Computed values

[r²SCAN] tetragonal CaRu2As2 [I4/mmm], Ge substitutional on As, 1 in 10: density of states within about 0.4 eV of the Fermi level = 0.337 states/eV per atom